Computed values

We ran HSE06 on r²SCAN+rVV10 geometries on layered hexagonal AlN alloyed with Zn and Ge (16.7% and 16.7% of the cation sublattice, respectively), flat layers imposed (unstressed, disorder represented by a single Al32Zn8Ge8N48 quasirandom cell) (remark: not checked against measurements) and found that its valence-band maximum relative to that of the wurtzite phase, aligned at the anions is 0.73 eV and its conduction band minimum relative to that of the wurtzite phase, anion-aligned is -0.03 eV.

We ran r²SCAN with a full core hole on the O atom (of those within 4 Å) whose 1s level changes most at an O vacancy (charge 0) in amorphous In-Zn oxide (In:Zn = 1:2) (remark: such values missed their lab check; a learned potential made the glass; some sites may ionize in a larger cell; some sites aren't minima in HSE06; some sites include a lasting rearrangement of the glass) and found that its 1σ scatter of the O K-edge XAS center-of-gravity shift over 26 sites is 0.14 eV, its shift in the centre of gravity of the O K-edge absorption with respect to the same atom in the absence of the defect, mean across the 8 sites with 2 In and 2 Zn bonded neighbours is -0.02 eV, its shift in the centre of gravity of the O K-edge absorption with respect to the same atom in the absence of the defect, mean across the 3 sites with 1 In and 2 Zn bonded neighbours is 0.08 eV and its shift in the centre of gravity of the O K-edge absorption with respect to the same atom in the absence of the defect, mean across the 9 sites with 1 In and 3 Zn bonded neighbours is 0.00 eV.

When Rh(CH2CHCH2)(CO)2 adsorbed on Rh(211) with a precoverage of 7.5 NH nm⁻² (A = 1.07 nm²) is calculated with r²SCAN+rVV10//rev-vdW-DF2 (remark: the same calculation in rev-vdW-DF2 missed its lab check on clean surfaces; the layer rearranges into a higher form than its reference, and a lower one may exist; the slab's lower magnetic state isn't used), the adsorption energy E_ads (negative = bound) is -2.71 eV and the adsorption energy difference from the bare surface (positive if weaker) is 2.19 eV.

We ran rev-vdW-DF2//r²SCAN+rVV10 on the reaction Zr(PEt3)2* + 4 F* → ZrF4(PEt3)2(g) at the added Zr atom (originally bonded to 6 F) on β-ZrF4(100) decorated with a single ZrF4 unit (cell area 1.54 nm²) (remark: not checked against measurements; a state may be metastable; crowded by its periodic images) and found that its desorption energy (E_des) of the etch product is 2.30 eV.

When the wet-etch step in which aqueous H2O2 breaks the Hf-O bond of the HfO2 cluster model Hf(OH)F2-OHf(OH)3 while keeping its own O-O bond (+3 explicit H₂O, c(etchant) = 1 mol/L, metal first coordinates the entering group, alternative to the most favorable path found) is calculated with r²SCAN-D4/SMD//B3LYP-D4 (remark: this method missed its lab check; the metal has fewer neighbors than in many solids, so may react far more easily than its film; the metal may hold too few waters; ωB97M-V's barriers on metals are below measured ones; forms with a further bridge, which can be much lower, were left out), the ΔG‡(25 °C, largest rise from reactants or any earlier minimum) is 61.2 kJ/mol.

We ran DFT (r2SCAN) on one additional B atom incorporated in an amorphous Ta2N matrix (in one cell, at the most stable site, with nearby atoms Ta 2.30, Ta 2.33, Ta 2.40, Ta 2.42, Ta 2.43, Ta 2.44, Ta 2.56, Ta 2.62 Å away) (remark: a most stable site has a host atom moved to another place, and a lower one may have been missed; a learned potential made the glass) and found that its B vibrational frequency (frozen host, lowest of three modes) is 489 cm⁻¹, its vibrational wavenumber of B in the frozen host (intermediate of three modes) is 515 cm⁻¹ and its highest of the three B vibrational frequencies with host atoms fixed is 611 cm⁻¹.

We ran DFT (r2SCAN) on an O atom (bonded to 1 In and 2 Ga; 2.49 Å from the defect) at interstitial H (charge -1; as H on metal; nearest metals In at 1.8 Å, Ga at 2.5 Å, Ga at 2.8 Å, Ga at 2.9 Å and Ga at 3.0 Å) in In-Ga-O in the amorphous phase (In:Ga at. ratio 2:1) (remark: such values missed their lab check; a learned potential made the glass; usually not the lowest form at this charge; includes a lasting rearrangement of the glass; the sign means little, as η is near 1) and found that its ¹⁷O quadrupole coupling C_Q (eQV_zz/h) is 4.72 MHz and its η (EFG) is 0.94.

We ran ωB97M-V//ωB97X-D3(BJ) on the reaction of MoO2(OH)Cl with H2O to form MoO2(OH)2 and HCl in the gas phase (remark: this method missed its lab check on activation energies) and found that its activation enthalpy at 298 K relative to the separated reactants on the singlet surface is 40.7 kJ/mol.

When the zinc-containing [1-10] symmetric tilt boundary Σ11(332) in bcc molybdenum (substituted for Mo, areal solute concentration 1.07 atoms/nm²) is calculated with PBEsol + Landauer transport (remark: the same calculation in r2SCAN missed its lab check on pure metals' clean boundaries; may not be converged), the ΔRA relative to the clean boundary is -0.080 fΩ m², the specific resistance is 0.805 fΩ m², the average reflection probability R is 50.1 % and the Landauer conductance divided by cross-sectional area is 0.6225 ×10¹⁵ S/m².

We ran r²SCAN+rVV10 on one Ar atom in non-crystalline TiSi2O6 (at one cell's bottleneck, in a ring of 2 Ti, 4 Si and 6 O atoms, centred 2.19 Å from the nearest atom of the undisturbed glass, closest contact Ar to O 2.67 Å) (remark: a learned potential made the glass; bonds of the glass change) and found that its site-to-site jump distance across the barrier is 6.9 Å, its maximum displacement of any glass atom between the initial and final states of the hop is 0.1 Å, its barrier height of that single hop above the higher of its two minima, at coarser numerical settings is 1.35 eV and its energy barrier for that single jump from its lower-energy side at coarser settings is 1.37 eV.

We ran DFT (r2SCAN) on an O atom (bonded to 2 Ga and 1 Zn; 2.79 Å from the defect) at interstitial H (charge -1; as a hydroxyl; nearest metals Ga at 2.5 Å, Ga at 2.5 Å, Ga at 2.6 Å, Ga at 3.0 Å and Ga at 3.1 Å) in Ga-Zn-O in the amorphous phase (Ga:Zn at. ratio 2:1) (remark: not checked against measurements; a learned potential made the glass; metals trap two of the electrons; includes a lasting rearrangement of the glass; without the cell's charged background, about 0.2 eV higher per unit of positive charge; with the core hole its sign may differ) and found that its ΔEB(O 1s, initial state) with respect to the pristine-film O average is -0.32 eV and its initial-state O 1s core-level binding energy shift relative to the same atom in the defect-free structure is -0.36 eV.

When the entrance-channel complex of the protolysis AlH(CH3)2(g) + HN(CH3)2(g) → Al(N(CH3)2)(CH3)2(g) + H2(g) (spin singlet) is calculated with PBE0-D3(BJ)//ωB97X-D3(BJ) (remark: not checked against measurements), the relative enthalpy ΔH at 298 K (isolated reactants taken as zero) is -121.3 kJ/mol.

When a Na substitutional on Al (NaAl) in AlSb (charge state -2, free-carrier scattering neglected) is calculated with r²SCAN + T-matrix and Boltzmann transport (remark: this method missed its lab check on dopants that give free carriers; the defect's scattering is probably a little low), the critical defect concentration for a 10% drop in κL at 300 K is 1.7e+18 cm^-3 and the critical defect concentration for a 50% drop in κL at 300 K is 2.6e+19 cm^-3.

When the reaction 1/2 F2(g) → F(surface) on W(110) precovered with 0.5 ML O in threefold hollow sites (2×1), with 14.2 F/nm² then adsorbed (cell area 1.13 nm²) is calculated with r²SCAN+rVV10 (remark: this method missed its lab check; a rebuilt layer, which a real surface needn't reach), the cumulative average reaction energy up to this coverage, starting from zero is -3.63 eV and the incremental reaction energy, averaged from 10.6 per nm² up to this coverage is -3.28 eV.

When an O atom (neighbours Ga at 1.82 Å (which has 4 O), Ga at 1.83 Å (4 O), Zn at 2.05 Å (3 O); 2.93 Å from the defect) at an O vacancy holding two H (charge 0; as two H on metals; the missing O was bonded to 2 Ga and 1 Zn; nearest metals Ga at 1.7 Å, Ga at 2.0 Å, Zn at 2.4 Å, Zn at 3.0 Å and Zn at 3.3 Å) in Ga-Zn-O in the amorphous phase (Ga:Zn at. ratio 1:1) is calculated with HSE06 on r²SCAN geometries (remark: such values missed their lab check; a learned potential made the glass), the ¹⁷O quadrupole coupling C_Q (eQV_zz/h) is 5.72 MHz and the η (EFG) is 0.71.

We ran hybrid DFT (HSE06) on a substitutional Pt dopant (PtC) in diamond (C) (net spin moment: 1 μB for charge +1, 0 μB for charge 0) (remark: the spin is unsure) and found that its generalised configuration coordinate offset ΔQ between the +1 and 0 charge states is 2.65 amu^½ Å and its max. atomic displacement, +1/0 is 0.17 Å.